Simulation summary

GGA-PBE gives trigonal HgAsO3 [P-31m] a density of 6.54 g/cm³, an energy above competing phases of -25 meV/atom and a cohesive energy of 3.43 eV/atom.
r2SCAN+rVV10 predicts that orthorhombic KCu3Te3 [Fmmm] has a net magnetic moment of 0.00 μB/atom.
r²SCAN gives rhombohedral LuRu2C2 [R-3m] (spin-paired calculation) a formation energy of -0.13 eV/atom.
PBEsol+DMFT at 600 K, paramagnetic gives MnF3 [I4/mcm] (double counting: following, kelvin: 600) a paramagnet's gap by DMFT of 1.0 eV, a paramagnet's largest lasting local moment along one axis by DMFT of 3.9 μB and a largest instantaneous local moment along one axis by DMFT of 3.95 μB.
r2SCAN+U predicts that monoclinic CuCoMnF6 [C2/c] has a density of 4.56 g/cm³ and an energy above competing phases of 57 meV/atom.
r2SCAN+U predicts that TlNbCl3 [P-6] has a net magnetic moment of 0.00 μB/atom.
GGA-PBE gives Ni2MoGa [I4/mmm] a volume of 12.9 Å³/atom.
r2SCAN+rVV10 gives orthorhombic CaCu5As3 [Cmcm] a formation energy of -0.31 eV/atom.
r²SCAN predicts that monoclinic Na3CoFeO4 [C2] has a net magnetic moment of 0.00 μB/atom.
PBE force theorem gives CaCu5-type YCo5 (transition: Curie) a Curie-Weiss temperature by the force theorem of 1288 K, a magnon bandwidth by the force theorem of 651 meV and a spin-wave stiffness by the force theorem of 663 meV Å².
r²SCAN gives tetragonal KAl(OH)4 [I4_1/a] a net magnetic moment of 0.00 μB/atom.
GGA-PBE gives LaIr3 [R-3m] (no spin) a density of 15.79 g/cm³, a cohesive energy of 7.08 eV/atom and a states at Fermi level of 0.93 per eV per atom.
derived from diffusion Monte Carlo on cohesion (with LDA's fixed nodes, against r2SCAN+rVV10) gives 3C-carborundum a lowering of the cohesive energy by diffusion Monte Carlo of 0.14 eV per atom.
r²SCAN gives tetragonal KInOF2 [P4/mmm] a net magnetic moment of 0.00 μB/atom.
r²SCAN predicts that LiTi2Pt3As3 [Imm2] has a density of 9.62 g/cm³, an energy above competing phases of -29 meV/atom and a cohesive energy of 4.96 eV/atom.
GGA-PBE gives MgCN2 [I-42d] a bulk modulus of 234 GPa.
r²SCAN gives full-Heusler ScNi2In a volume of 15.1 Å³/atom.
GGA-PBE predicts that cubic YPtB [P2_13] has a density of 9.76 g/cm³, an energy above competing phases of 108 meV/atom, a cohesive energy of 6.19 eV/atom and a states at Fermi level of 0.36 per eV per atom.
r²SCAN predicts that cubic BaCaAlNbO6 [F-43m] has a net magnetic moment of 0.00 μB/atom.
GGA-PBE gives orthorhombic LiTlF4 [P2_12_12] a density of 5.79 g/cm³, an energy above competing phases of 32 meV/atom and a cohesive energy of 3.53 eV/atom.
r²SCAN gives D022 vanadium trialuminide (1 0 0) a work function of 4.44 eV.
evGW0 from r2SCAN predicts that CsRb2KS4 [Pmm2] has a least direct gap by evGW0 of 4.61 eV.
r²SCAN gives monoclinic RbNaSi2H6 [Cm] an energy above competing phases of 19 meV/atom.
r2SCAN+rVV10 gives orthorhombic Y2SnSe5 [Amm2] a formation energy of -1.39 eV/atom.
GGA-PBE gives monoclinic zinc tungsten oxide [P2/c] a net magnetic moment of 0.00 μB/atom.
r2SCAN+U predicts that monoclinic RuVO2F6 [Pc] has a volume of 12.8 Å³/atom.
r²SCAN predicts that Li2CoGeO4 [Pmn21] has a net magnetic moment of 0.00 μB/atom.
r2SCAN+rVV10 gives tetragonal TlAuTe2 [P4/mbm] a volume of 31.5 Å³/atom.
HSE06 gives CsRbPaF7 [Cmme] a calculated band gap of 6.57 eV.
r²SCAN predicts that LaAu2Sb [P63/mmc] has a net magnetic moment of 0.00 μB/atom.
HSE06 gives ThPTe [P21/c] a calculated band gap of 0.43 eV.
GGA-PBE predicts that CePd6Bi [Fm-3m] has a volume of 17.9 Å³/atom.